DFT results

## LiTiRhSi in F-43m, temperature: 900, bands: hse06, carriers: holes, doping: 19
strained cells' stresses (r²SCAN) results
longitudinal modulus M passed to AMSET: 287 GPa

## CaTl4Te3 in I4/mcm, temperature: 300, bands: hse06, carriers: holes, doping: 19
strained cells' stresses (r²SCAN+rVV10) results
longitudinal modulus M passed to AMSET: 55 GPa

## Au2Zn2CuAgSi2Te8 in P1
strained cells' stresses (r²SCAN) results
longitudinal modulus M passed to AMSET: 81 GPa

## tetragonal rutile tin(IV) oxide
strained cells' stresses (r²SCAN) results
longitudinal modulus M passed to AMSET: 335 GPa

## sulvanite-type copper vanadium telluride, temperature: 600, bands: hse06, carriers: electrons, doping: 19
strained cells' stresses (r²SCAN) results
longitudinal modulus M passed to AMSET: 61 GPa

## ordered SnAs0.25P0.75 in R-3, temperature: 600, bands: hse06, carriers: holes, doping: 19
strained cells' stresses (r²SCAN+rVV10) results
longitudinal modulus M passed to AMSET: 40 GPa

## GaZn2HgCu3SiTe8 in P2
strained cells' stresses (r²SCAN) results
longitudinal modulus M passed to AMSET: 85 GPa

## ZrBr2 (zirconium(II) bromide) in R-3m, temperature: 600, bands: hse06, carriers: electrons, doping: 19
strained cells' stresses (r²SCAN+rVV10) results
longitudinal modulus M passed to AMSET: 65 GPa

## AlZn2AgTe4 in I-42m
strained cells' stresses (r²SCAN+rVV10) results
longitudinal modulus M passed to AMSET: 79 GPa

## ordered Mg0.75Hg0.25Se in P-43m
strained cells' stresses (r²SCAN+rVV10) results
longitudinal modulus M passed to AMSET: 72 GPa

## Bi2SeS2 in R3m
strained cells' stresses (r²SCAN+rVV10) results
longitudinal modulus M passed to AMSET: 64 GPa

## ZnCd2MgSb4 in Pc, temperature: 600, bands: hse06, carriers: electrons, doping: 19
strained cells' stresses (r²SCAN) results
longitudinal modulus M passed to AMSET: 78 GPa

## α-germanium(II) telluride in R3m, temperature: 600, bands: hse06, carriers: electrons, doping: 19
strained cells' stresses (r²SCAN) results
longitudinal modulus M passed to AMSET: 63 GPa

## Cu2CdGeSe2S2 in C2
strained cells' stresses (r²SCAN) results
longitudinal modulus M passed to AMSET: 107 GPa

## TiZnAg2Se4 in I-42m, temperature: 600, bands: hse06, carriers: holes, doping: 19
strained cells' stresses (r²SCAN) results
longitudinal modulus M passed to AMSET: 72 GPa

## ordered Hg0.5Zn0.5Te in I-42d, temperature: 900, bands: hse06, carriers: holes, doping: 19
strained cells' stresses (r²SCAN) results
longitudinal modulus M passed to AMSET: 70 GPa

## CuTlO in I-4m2, temperature: 600, bands: hse06, carriers: holes, doping: 19
strained cells' stresses (r²SCAN+U) results
longitudinal modulus M passed to AMSET: 44 GPa

## WFeGe in F-43m, temperature: 900, bands: hse06, carriers: holes, doping: 19
strained cells' stresses (r²SCAN) results
longitudinal modulus M passed to AMSET: 394 GPa

## Ga5InN6 in Pmc2_1, temperature: 300, bands: hse06, carriers: holes, doping: 19
strained cells' stresses (r²SCAN) results
longitudinal modulus M passed to AMSET: 320 GPa

## HgS (mercury(II) sulfide) in Pnma, temperature: 600, bands: hse06, carriers: electrons, doping: 19
strained cells' stresses (r²SCAN) results
longitudinal modulus M passed to AMSET: 33 GPa

## kesterite ZnCu2SiTe4, temperature: 600, bands: hse06, carriers: holes, doping: 19
strained cells' stresses (r²SCAN) results
longitudinal modulus M passed to AMSET: 94 GPa

## Ge3TeSe2 in Pnma, temperature: 600, bands: hse06, carriers: electrons, doping: 19
strained cells' stresses (r²SCAN+rVV10) results
longitudinal modulus M passed to AMSET: 49 GPa

## UBiBaCsO7 in Imma, temperature: 900, bands: hse06, carriers: electrons, doping: 19
strained cells' stresses (r²SCAN) results
longitudinal modulus M passed to AMSET: 165 GPa

## AuAsTe in C2/c, temperature: 600, bands: hse06, carriers: holes, doping: 19
strained cells' stresses (r²SCAN+rVV10) results
longitudinal modulus M passed to AMSET: 67 GPa